DFT results

At the PBEsol+D3(BJ) level, the (001) surface of α-cristobalite SiO2 in P41212 (12.3 Å film) shows a valence band maximum below the vacuum level of 8.03 eV. Measurements on SiO2 (amorphous) find an ionisation energy of 9.4 eV.
At the optPBE-vdW level, the (100) surface of orthorhombic Mg$_2$MnSe$_3$ in No. 44 (8.4 Å film) (remark: not the ground state) shows a valence band maximum below the vacuum level of 5.58 eV.